1. amorphous InGaZnO$_4$ with a low mass density of 5.24 g cm⁻³, O atom (bonded to 1 Ga and 2 Zn; 3.89 Å from the defect) at an O vacancy (charge 0; the missing O was bonded to 1 In and 3 Zn; nearest metals Zn at 1.8 Å, In at 1.9 Å, Zn at 2.3 Å and Zn at 2.7 Å): DFT-r2SCAN (remark: such values missed their lab check; a learned potential made the glass) quadrupole coupling C_Q of ¹⁷O 4.52 MHz, field-gradient asymmetry η 0.84